DFT results

Compound	Space group	System	Theory	Result	expt.
Sr3CoC3PN2	#6	-	r2SCAN+rVV10	hole eff. mass (directional harmonic avg.) 2.480 m_0	-
6H-ZnS	-	point defect Be_Zn (site 2 of 3), sublattice concentration 1/18	HSE06	computed largest Eg near the Fermi energy 3.534 eV; computed E_LUMO − E_HOMO 3.534 eV	undoped ZnS (6H, P63mc): band gap 3.84 eV